Formula, Symmetry, Functional, Width of hyperbolic range [eV], Mean interband ε2 from 800 to 2500 nm
Sc5RuIn2, Pbam, r²SCAN, 0.00, 38
tetragonal ZnRh5Sc2Si2, P4/mbm, r²SCAN, 0.00, 42
orthorhombic In2AgMg5, Imm2, r²SCAN, 0.00, 71
hexagonal Ag3BaS3, P6_3/m, r2SCAN+rVV10, 0.14, 6.3
monoclinic BiY6Se3S2, C2/m, r²SCAN, 0.00, 28
rhombohedral In2Rh7Ba3, R-3m, r²SCAN, 0.00, 46
orthorhombic Zn2AgMgBa, Imm2, r²SCAN, 0.00, 41
orthorhombic Zn4PdY, Cmcm, r²SCAN, 0.00, 54